ordered In₀.₂Al₀.₈P₀.₆As₀.₄ (R3m), neutral Al antisite on the P site (next to 3 Al and 1 In), 40 atoms per supercell; GGA-PBEsol; calculated gap between filled and empty levels 0.000 eV
scandium tantalum oxide ScTaO₄ (P1̄); GGA-PBEsol; formation energy -3.3 eV per atom
face-centered cubic Cu, (111) surface, 16.8 Å thick film; PBE+D3; density of states within about 0.2 eV of the Fermi level 0.313 states/eV per atom
willemite-II N₄Si₃, neutral Li in an interstitial position, 28-atom simulation cell, N-rich chemical potentials; LDA (remark: doubtful: it includes the strain energy of another functional's geometry); formation energy 3.6 eV
AgCuNiSn intermetallic, (110)-oriented film, thickness ~9 Å, In replacing the outermost Sn atoms; r²SCAN+SOC; work function 4.5 eV
cuprite (Cu₂O), (111) surface, 4.8 Å thick film; PBE+D3(BJ)+U (remark: doubtful: it includes the strain energy of another functional's geometry); surface energy 1.1 J/m²
Be₃SSe₂TeZn (Cm), (010) surface, 3.8 Å thick film; r²SCAN+D4; calculated smallest direct gap 2.456 eV
PtNiGe2 (P21/m); GGA-PBE; density of states within about 0.2 eV of the Fermi level 0.350 states/eV per atom
ordered Ta₀.₅Nb₀.₅Ru (P4/mmm); GGA-PBE (remark: doubtful); mean Fermi velocity 3.855 10⁵ m/s
ordered PtGe₀.₅Si₀.₅ (P2₁/m), Zn-on-Pt substitution (site 2 of 2), 12.5% Zn doping; GGA-PBEsol; density of states within about 0.4 eV of the Fermi level 0.304 states/eV per atom
ordered Al₀.₄Ga₀.₆P (I4̄m2), (100) surface, 7.8 Å thick film; GGA-PBE; ionization energy 5.5 eV
Au5CuSn6 (R-3), neutral N interstitial, 24-atom cell; r²SCAN+SOC; density of states within about 0.4 eV of the Fermi level 0.344 states/eV per atom
ordered Ta₀.₆Nb₀.₄N (Amm2), S-on-N substitution (site 2 of 5), 10% S doping; LDA; density of states within about 0.4 eV of the Fermi level 0.144 states/eV per atom
delta′-NTi₂, (001) surface, 8.8 Å thick film; rev-vdW-DF2; work function 3.7 eV
iron nickel boride Fe₃NiB₂ (Fmm2), (110) surface, 7.0 Å thick film; GGA-PBE (remark: doubtful: it includes the strain energy of another functional's geometry); surface energy 2.5 J/m²
scandium titanium nitride ScTi₃N₄ (R3̄m), Nb-on-Ti substitution (site 1 of 2), 16.7% Nb doping; r²SCAN+D3(BJ)-ATM; density of states within about 0.4 eV of the Fermi level 0.347 states/eV per atom
zinc-blende ZnS (F-43m), (110) surface, 3.9 Å film; r²SCAN; surface energy 0.4 J/m²
CN₃Zr₄ (C2/m), neutral Zr-site vacancy (next to 2 C and 4 N), 32 atoms per supercell; LDA; density of states within about 0.4 eV of the Fermi level 0.274 states/eV per atom
ordered Mo₀.₅W₀.₅Se₂ (C2/m), two-dimensional structure, 2 monolayers; PBE+D3(BJ); ionization energy 5.0 eV
Hf5ZrN8 (I-4); GGA-PBE; calculated band gap 1.7 eV
ordered CuIn₀.₅Ga₀.₅O₂ (P3̄m1), neutral Ga-site vacancy, 32-atom supercell, referenced to the pure elements; MACE-MPA-0 (machine-learned potential); formation energy 5.6 eV
Co2Sb (P4/nmm), (100) surface, 5.6 Å film; LDA; density of states within about 0.2 eV of the Fermi level 1.344 states/eV per atom; spin polarisation near the Fermi level -53.39 %; largest spin moment on one atom 1.353 μB
Sb6Se2Te7 (C2/m), sheet, 1 layer; r²SCAN+D3(BJ); formation energy -0.1 eV per atom
calcium cobalt germanide CaCo₂Ge₂ (I4/mmm); optB86b-vdW; density of states within about 0.2 eV of the Fermi level 0.467 states/eV per atom